Computed values

compound	symmetry	case	functional	remark	result	experiment
1T-CrTe2	P-3m1	-	HSE06 hybrid DFT	-	max. atomic spin moment ms 3.198 Bohr magnetons	-
Ge1 Pt1 Sb1 (010)	P21/c, No. 14	9.7 Å thick	HSE06 hybrid DFT	-	calculated bandgap 0.00 eV	-
Te1 Zn1	C222, No. 21	-	DFT (PBEsol)	-	median optical transition energy E_med 3.378 eV	-
Tl2HgBr4	C2/m	-	TASK	-	average electron effective mass 0.58 m_0	-
Fe1 I1 Na1 O6 (11-20)	P312, No. 149	5.0 Å thick	vdW-DF2	doubtful	valence band maximum below the vacuum level 6.61 eV	-
CoPt2Pd	R-3m	(11-20) surface, 8.1 Å film	DFT (PBEsol)	-	density of states within about 0.2 eV of the Fermi energy 1.339 states/eV per atom; spin polarisation in the vicinity of the Fermi level -28.21 %; max. atomic spin moment ms 2.143 Bohr magnetons	-
ordered In0.6Al0.4P0.8As0.2	Imm2, No. 44	-	PET-MAD-S 1.6 (machine-learned potential)	-	Voigt–Reuss–Hill shear modulus 35.17 GPa; VRH-averaged elastic modulus E 90.06 GPa; Poisson's ratio (Voigt–Reuss–Hill average) 0.280; calculated Vickers hardness (empirical relation) 5.311 GPa; longitudinal sound velocity vl (polycrystalline) 5.281 km s⁻¹; transverse wave speed cT in a polycrystalline solid 2.917 km s⁻¹	-
As1 Ga4 N2 P1 (010)	Cm, No. 8	7.1 Å thick	DFT (PBEsol)	-	valence band maximum below the vacuum level 5.16 eV	-
ordered Cd0.5Zn0.5Se0.25Te0.75	P3m1, No. 156	substitutional I on the Te site (site 2 of 3), 1 out of 12	r2SCAN meta-GGA	-	substitutional energy 0.82 eV	-
cubic BaSnO3	Pm-3m, No. 221	substitutional Mo on the Sn site, 1 out of 7	DFT (PBEsol)	doubtful: the moment doesn't fit the electron count, so bands are partly filled on this k-mesh	calculated largest energy gap near the Fermi level 1.540 eV; calculated gap between the highest occupied and lowest unoccupied levels 0.000 eV	undoped BaSnO3 (perovskite, Pm-3m): band gap = 3.1 eV
Co3 Cu1 Pt4	P4/mmm, No. 123	-	DFT (PBEsol)	-	calculated bandgap 0.00 eV	-
ordered CdSi0.5Ge0.5O3	R3, No. 146	-	DFT (PBEsol)	-	average electron effective mass 0.24 m_0	-
S2 Sn1	R-3m, No. 166	substitutional Lu on the Sn site (site 1 of 2), 1 out of 12	r2SCAN+rVV10	-	lattice parameter a 3.683 Å; unit cell dimension c 52.94 Å; avg. dopant–NN distance (6 neighbors) 2.638 Å; atomic volume change ΔΩ/Ω0 -0.276 %	-
Ba2 Ga1 Mg4 Sn3	C222, No. 21	substitutional Zn on the Mg site (site 2 of 3), 1 out of 12	r2SCAN meta-GGA	-	substitutional energy 0.50 eV	-
SrAl2H2	P-3m1	(11-20) surface, 11.3 Å film	vdW-DF2	-	density of states within about 0.2 eV of the Fermi energy 0.364 states/eV per atom	-
ordered Sn0.25Ge0.75	P3m1, No. 156	neutral antisite Sn on the Ge sublattice (site 5 of 6), 32-atom cell, Sn-rich growth conditions	DFT-LDA	-	defect formation enthalpy ΔHf 0.20 eV	-
Fe2GeO5	Cmcm	(010) surface, 9.8 Å film	DFT (PBEsol)	-	surface formation energy 0.60 J/m^2	-
In1 Ir2 W1	P4/mmm, No. 123	substitutional Pb on the In site, 1 out of 8	DFT-LDA	doubtful: it includes the strain energy of another functional's geometry	substitutional energy 1.74 eV	-
Ta2MoCo8Ni	P3m1	neutral Ta vacancy (next to 10 Co, 3 Ni and 3 Ta), 36-atom cell	HSE06 hybrid DFT	-	density of states within about 0.4 eV of the Fermi energy 0.441 states/eV per atom; spin polarisation in the vicinity of the Fermi level -13.10 %; M_tot per cell 46.82 Bohr magnetons; max. atomic spin moment ms 2.234 Bohr magnetons	-
In1 N4 P1 Zn2	Pmn21, No. 31	substitutional Hg on the In site, 1 out of 4	DFT-LDA	doubtful: the moment doesn't fit the electron count, so bands are partly filled on this k-mesh	calculated largest energy gap near the Fermi level 1.349 eV; calculated gap between the highest occupied and lowest unoccupied levels 0.000 eV	-
Ba1 Pd1 Sr3	I4mm, No. 107	neutral Sr vacancy (9-fold site), 25 atoms per supercell	r2SCAN meta-GGA	-	density of states within about 0.4 eV of the Fermi energy 0.790 states/eV per atom	-
Sc3Ga3Al2N8	P-4	neutral Ga-on-Sc antisite (site 2 of 2), 32-atom cell, from the pure elements	vdW-DF	doubtful: it includes the strain energy of another functional's geometry	defect formation enthalpy ΔHf 2.33 eV	-
O8 Pd3 Zn2 (100)	C2/m, No. 12	9.4 Å thick	DFT (PBEsol)	-	electron affinity (EA) 5.50 eV	-
Hg4 Mg2 S2 Se3 Te1	P1, No. 1	-	PET-OMat-S+D3(BJ) (machine-learned potential)	-	heat of formation -0.50 eV/atom	-